DFT results

1. trigonal elemental selenium, external pressure of 1.5 GPa: B3LYP (remark: doubtful: it includes the strain energy of another functional's geometry) enthalpy relative to the P3121 structure -0.220 meV/atom
2. aluminium antimonate (AlSbO4) (I-4, no. 82), external pressure of 1.5 GPa: revPBE (remark: doubtful: it includes the strain energy of another functional's geometry) enthalpy relative to the P3121 structure 27.05 meV/atom